Formula, Space group, Theory, Remark, Result
Y2Pt4P3, I-4m2, r2SCAN meta-GGA, -, stiffness matrix element C11 243 GPa; stiffness matrix element C12 110 GPa; stiffness matrix element C13 119 GPa; stiffness matrix element C33 264 GPa; stiffness matrix element C44 27.3 GPa; stiffness matrix element C66 18.1 GPa
YScMg3, No. 2, r2SCAN meta-GGA, -, ωp 2.87 eV; Fermi velocity vF (rms) 3.17 ×10⁵ m/s; ρ0 × λ 20.6 ×10⁻¹⁶ Ω m²; min. plasma freq. 2.55 eV; highest plasma frequency ωp in any direction 3.13 eV; figure of merit ρλ along the optimal transport axis 17.7 ×10⁻¹⁶ Ω m²
SrCa2PuTe4, No. 10, r2SCAN+rVV10, -, saturation magnetisation μ_0M_s 0.26 T; spin polarisation at the Fermi level 70 %
Zr6ON2, No. 58, r2SCAN meta-GGA, -, EFG Vzz (O) -0.62 ×10²¹ V/m²; asymmetry parameter η of the O EFG tensor 0.40; O quadrupolar coupling constant CQ (absolute value) 0.386 MHz; maximum oxygen nuclear quadrupole resonance (NQR) frequency 0.112 MHz; EFG Vzz (N) 0.65 ×10²¹ V/m²; asymmetry parameter η of the N EFG tensor 0.30
Ta2Nb10RhAu3, No. 47, r2SCAN meta-GGA, -, real part of the dielectric function at 633 nm -6.9; imaginary part of the dielectric function at 633 nm 33
Sr2PdPt, No. 225, r2SCAN meta-GGA, -, 4d-projected local density of states at the Fermi level per eV per strontium atom 0.097; 4d-projected local density of states at the Fermi level per eV per palladium atom 0.018; 5d-projected local density of states at the Fermi level per eV per platinum atom 0.087
Sr2NbO3N, No. 63, r2SCAN meta-GGA, -, stiffness matrix element C44 92.7 GPa; stiffness matrix element C55 63.9 GPa; stiffness matrix element C66 64.4 GPa
EuPtSb, No. 62, r2SCAN meta-GGA, "metallic, and in good metals electrons carry most of the heat", B/G 2.10; longitudinal sound velocity vL 3.66 km s⁻¹; shear sound velocity 1.98 km s⁻¹; average acoustic velocity 2.21 km s⁻¹; TD 230 K; minimum phonon thermal conductivity 0.52 W/m-K
Mg2Pd6Cu, No. 136, r2SCAN meta-GGA, -, unscreened Drude plasma energy 4.26 eV; lowest principal unscreened plasma frequency 2.94 eV; lowest plasmon excitation energy 7.09 eV; plasmonic FOM (−Re ε/Im ε) at 633 nm 0.35; solar absorptance at zero transmittance 37 %; light transmittance τv of a 10 nm layer 27 %
SrCaRu2Ge2, No. 99, r2SCAN meta-GGA, -, reflectance at 450 nm 38 %; reflectance at 550 nm 42 %; reflectance at 633 nm 42 %; reflectance at 650 nm 42 %
BNH2Br2, No. 36, r2SCAN+rVV10, -, mean atomic volume 16.5 Å³/atom
PrGa, Cmcm, r2SCAN meta-GGA, 4f moments left out, "volume dependence of the magnetic moment, ∂ln m/∂ln V 1.88; incompressibility K 56.3 GPa"
Y5Au2Si2, No. 64, r2SCAN meta-GGA, -, "ε″ (interband, 3 eV) 9.2; ε″ (interband, 5 eV) 7.5"
Bi2S6O21, No. 2, HSE06 hybrid DFT, -, "theoretical min. direct gap 5.99 eV; theoretical energy gap including spin-orbit interaction 4.77 eV; theoretical direct gap Eg,dir with spin-orbit coupling included 4.77 eV"
Cu2Sn, Fd-3m, r2SCAN meta-GGA, -, ωp 7.32 eV; Fermi velocity vF (rms) 10.2 ×10⁵ m/s; ρ0 × λ 9.99 ×10⁻¹⁶ Ω m²
Ta4Mo3Rh, Pmmm, r2SCAN meta-GGA, -, reflectance at 450 nm 54 %; reflectance at 550 nm 63 %; reflectance at 633 nm 64 %; reflectance at 650 nm 64 %